We ran r2SCAN+U+rVV10 on CdCl2-type CoCl2 and found that its mean Bader charge (Co) is 1.27 e and its mean Bader charge (Cl) is -0.63 e. When rhombohedral As3 Sc8 Se1 Te4 (space group R-3m, #166) is calculated with r²SCAN, the mean Bader charge (Sc) is 1.59 e, the mean Bader charge (As) is -1.94 e, the mean Bader charge (Te) is -1.34 e and the mean Bader charge (Se) is -1.57 e. When CrPd9Al2 (space group P4/mmm) is calculated with r²SCAN, the mean Bader charge (Cr) is 1.03 e, the mean Bader charge (Pd) is -0.50 e and the mean Bader charge (Al) is 1.74 e. When tetragonal cesium silver fluoride (Cs3AgF6) (space group I4/mmm, #139) is calculated with r²SCAN, the mean Bader charge (Cs) is 0.92 e, the mean Bader charge (Ag) is 1.52 e and the mean Bader charge (F) is -0.71 e. We ran r2SCAN+rVV10 on NaSrTaS4 (space group P21/m) and found that its mean Bader charge (Na) is 0.88 e, its mean Bader charge (Sr) is 1.58 e, its mean Bader charge (Ta) is 2.06 e and its mean Bader charge (S) is -1.13 e. We ran r2SCAN+rVV10 on C10H18O2 (space group P21) and found that its mean Bader charge (C) is 0.15 e, its mean Bader charge (H) is 0.05 e and its mean Bader charge (O) is -1.19 e. We ran r2SCAN+rVV10 on orthorhombic potassium niobium sulfide (K3NbS4) (space group Pnma, #62) and found that its mean Bader charge (K) is 0.83 e, its mean Bader charge (Nb) is 1.91 e and its mean Bader charge (S) is -1.10 e. When monoclinic As1 Cu1 F6 (space group C2/m, #12) is calculated with r²SCAN, the mean Bader charge (Cu) is 1.05 e, the mean Bader charge (As) is 3.10 e and the mean Bader charge (F) is -0.69 e. When orthorhombic La-Pd-Cu-Al compound LaPdCuAl5 (space group Imm2, #44) is calculated with r²SCAN, the mean Bader charge (La) is 1.46 e, the mean Bader charge (Pd) is -3.60 e, the mean Bader charge (Cu) is -2.64 e and the mean Bader charge (Al) is 0.96 e. We ran r2SCAN+rVV10 on monoclinic rubidium yttrium scandium telluride (Rb3YSc2Te6) (space group C2/m, #12) and found that its mean Bader charge (Rb) is 0.77 e, its mean Bader charge (Y) is 1.87 e, its mean Bader charge (Sc) is 1.73 e and its mean Bader charge (Te) is -1.27 e. When cubic As5 Se8 (space group F-43m, #216) is calculated with r2SCAN+rVV10, the mean Bader charge (As) is 0.63 e and the mean Bader charge (Se) is -0.40 e. When orthorhombic potassium beryllium vanadium selenide (K2BeVSe4) (space group Fddd, #70) is calculated with r2SCAN+rVV10, the mean Bader charge (K) is 0.83 e, the mean Bader charge (Be) is 1.62 e, the mean Bader charge (V) is 1.39 e and the mean Bader charge (Se) is -1.17 e.